[r²SCAN] face-centered cubic Ir, Cr as a dilute alloying solute (remark: it replaces Ir): enthalpy of solution from the pure element = -0.88 eV, solution enthalpy at the solid solubility limit = 0.24 eV, ΔV = -1.6 Å³ per solute atom, solute magnetic moment = 2.3 μ_B
[r2SCAN+rVV10] rhombohedral magnesium gallium telluride MgGa2Te4 (space group R-3m): ionization potential of the 2D sheet = 4.67 eV, electron affinity of an isolated layer = 4.16 eV, layer thickness d (between outermost atomic centres) = 10.47 angstrom, lattice strain on going from bulk to free-standing monolayer = 0.0 %, bulk interlayer spacing = 13.95 angstrom, closest interlayer contact distance = 4.25 angstrom
[r²SCAN] hexagonal MnFe3 intermetallic (space group P6_3/mmc), (10-10)-oriented surface, top layer MnFe, then 2 Fe: γ_surf = 1.9 J/m2
[r²SCAN] hexagonal CaPt2 intermetallic (space group P6_3/mmc), Cu as a dilute alloying solute (remark: it replaces Pt; with a chemical potential of -0.75 eV for the replaced atom): enthalpy of solution from the pure element = -0.12 eV
[HSE] α-MoNiO4(1 1 0) slab, top layer 2 O, then NiO, from the bulk band edges: ionisation energy = 7.5 eV
[r2SCAN+rVV10 with HSE06 band edges] stannite CdAg2GeSe4 (space group I-42m), aluminum replacing germanium (AlGe), in the growth that favours it most: defect formation energy with EF halfway between the VBM and CBM = 0.38 eV
[r2SCAN with HSE06 band edges] Ba4Sb6O19 (space group I23), Mo on Sb's site, in the growth that favours it most: E_form at the VBM (q = +1) = 0.10 eV, E_form at the VBM (q = 0) = 1.75 eV, E_form at the VBM (q = -1) = 4.81 eV
[r2SCAN+rVV10] monoclinic PdSiTe4 (space group C2/m): calculated monolayer energy gap = 0.00 eV